When LuGaH4F2 (I4/mmm) is calculated with hybrid DFT (HSE06), the formation energy is -1.2 eV per atom.